Compound, Space group, Theory, θD from elastic constants [K]
V2OF4, No. 15, r²SCAN, 492.7
Sc2PN, No. 123, PET-OMat-S (machine-learned potential), 612.4
Ga2Al2BaO7, No. 176, HISS, 591.9
Ga6InP3NSb3, No. 8, PET-OMat-S (machine-learned potential), 295.2
PdCs2TeSe, No. 26, r²SCAN, 117.4
NiFeTi4, No. 65, GGA-PBEsol, 457.6
Ni3PdTi3P4, No. 6, SevenNet-l3i5 (machine-learned potential), 452.3
CuRbH2, No. 227, MACE-MPA-0 (machine-learned potential), 300.6
AlGa2ScN4, No. 40, MACE-MPA-0 (machine-learned potential), 599.8
LiNa3H4Se4, No. 3, GGA-PBEsol, 139.0
Rb2AsSnH, No. 11, PET-OMat-S (machine-learned potential), 148.7
Cu3Au2Ni4, No. 12, MACE-MPA-0 (machine-learned potential), 304.8
HgCdMg2Se4, No. 82, GGA-PBEsol, 188.1
GeC, P42/mnm, N12, 679.3
Ti2PbSnO6, No. 107, GGA-PBEsol, 346.0
AlIrSrBa, No. 8, GGA-PBEsol, 122.1